Calculated properties

formula & symmetry & system & functional & E$_{vac}$ − E$_F$ [eV] \\
\hline
NbMo$_2$Se$_4$Te$_2$ & - & V$_{Mo}^{0}$ (next to 6 Se) in a sheet, 27-atom cell & DFT-r2SCAN & 5.13 \\
VMo(1 1 0) surface & #221 & 10.7 Å film & DFT-HSE06 & 4.69 \\
YPt$_2$Pd$_3$(0001) surface & #166 & 14.0 Å film & r2SCAN+SOC & 4.20 \\
Pt$_3$Ag$_7$(1 1 0) surface & #25 & 6.9 Å film & DFT-HSE06 & 4.72 \\
Zr3Ti3GeSi2 & P-62m & (10-10) surface, 18.2 Å film & MGGAC & 3.73 \\
V$_{11}$Co(0 0 1) surface & #71 & 18.4 Å film & r2SCAN+rVV10 & 4.93 \\
Fe$_4$CoAl$_2$(0001) surface & #166 & 17.3 Å film & vdW-DF2 & 4.70 \\
neptunium monosulfide(0 0 1) surface & #225 & 8.1 Å film & PBEsol+SOC & 2.81 \\
calcium nitride(0 0 1) surface & #12 & 15.1 Å film & PBEsol+D3(BJ) & 1.89 \\
PtGeSb(0 1 0) surface & #14 & 9.7 Å film & SG4 & 4.60 \\
Hf2NiGe2 & C2/m & (010) surface, 3.9 Å film & SG4 & 4.29 \\
SrAu$_5$Zn(1 0 0) surface & #119 & 3.6 Å film & r2SCAN+SOC & 4.87 \\